First-principles data

At the DFT (PBE) level, ordered SrHf0.5Ti0.5O3 (Pmm2) (under biaxial strain of +3% in the (010) plane) (remark: doubtful) shows a hole mass (harmonic mean over directions) of 1.400 m_e.